1. ordered Mg$_{0.2}$Zn$_{0.8}$O (space group R3m), -1.5% biaxial strain in the (0001) plane: MACE-MPA-0 (machine-learned potential) energy relative to the unstrained cell 4.232 meV/atom, mean in-plane stress, positive in tension -3.697 GPa
2. ordered PbZr$_{0.5}$Ti$_{0.5}$O$_3$ (space group P4mm), +1.2% biaxial strain in the (001) plane: CHGNet 0.3.0 (machine-learned potential) (remark: doubtful: it relaxed to a cell whose proportions differ from the given one's by over 8%) energy relative to the unstrained cell 1.884 meV/atom, mean in-plane stress, positive in tension 1.305 GPa
3. Nb$_3$SnPb$_2$O$_9$ (space group P-3m1), +0.8% biaxial strain in the (0001) plane: PET-OMAD-S (machine-learned potential) energy relative to the unstrained cell 0.807 meV/atom, mean in-plane stress, positive in tension 1.242 GPa
4. Sn$_2$Ge$_5$Se$_7$ (space group C2/m), -1% uniaxial strain along [001]: SevenNet-l3i5 (machine-learned potential) energy relative to the unstrained cell 0.352 meV/atom, uniaxial stress, positive in tension -0.459 GPa
5. Zn2TeSe (space group P-4m2), +1% biaxial strain in the (100) plane, other dimensions held: PET-MAD-S 1.6 (machine-learned potential) energy relative to the unstrained cell 1.929 meV/atom, mean in-plane stress, positive in tension 1.191 GPa
6. TiSiO$_4$ (space group P2), +3% uniaxial strain along [001]: r2SCAN+D3(BJ) energy relative to the unstrained cell 1.699 meV/atom, uniaxial stress, positive in tension 1.328 GPa
7. In2Al3P5 (space group Imm2), +2% biaxial strain in the (100) plane, other dimensions held: GFN1-xTB (tight binding) energy relative to the unstrained cell 9.151 meV/atom, mean in-plane stress, positive in tension 3.015 GPa
8. Al$_2$GaLuO$_6$ (space group R3), +1.2% biaxial strain in the (10-10) plane: DFT-PBE energy relative to the unstrained cell 2.687 meV/atom, mean in-plane stress, positive in tension 3.605 GPa